DFT results

Sc5Ge3 (space group P6_3/mcm) / r2SCAN+rVV10 / density 4.61 g/cm³ / energy above competing phases -100 meV/atom / cohesive energy 5.10 eV/atom / states at Fermi level 0.54 per eV per atom